DFT results

| formula | symmetry | method | remark | energy relative to the composition-weighted average of W6PtAl and Nb6PtAl in their Pm-3 forms [meV/atom] |
|---|---|---|---|---|
| Nb3W3PtAl | R3 | r²SCAN+rVV10 | doubtful: it includes the strain energy of another functional's geometry | 55.69 |